Simulation summary

Task: estimate the DFT-PBEsol result for InAlS3 [R-3c].
Answer: harmonic mean of the directional hole effective masses 0.309 m₀

Task: estimate the DFT-PBE result for Cs1 In1 O6 Ti2 [P4/mmm] (remark: doubtful).
Answer: harmonic mean of the directional hole effective masses 1.451 m₀

Q: What does SCAN give for Br1 Cl2 K3 [P-3m1] (-1% biaxial strain in the (0001) plane)?
A: The harmonic mean of the directional hole effective masses is 1.443 m₀.

Task: estimate the DFT-PBEsol result for ordered PbZr0.5Ti0.5O3 [Imm2] (remark: doubtful: the cell's symmetry or starting geometry may have kept it from a lower structure).
Answer: harmonic mean of the directional hole effective masses 0.505 m₀